Computed values

Calculations on the aqueous species PtCl(OH)₃²⁻ (square-planar geometry, singlet state) with ωB97M-V/SMD//B3LYP-D4 with no outer waters yield a Wiberg bond order from Pt to Cl of 0.42, a lowest Wiberg bond order from Pt to hydroxide of 0.42 and a highest Wiberg bond order from Pt to hydroxide of 0.44.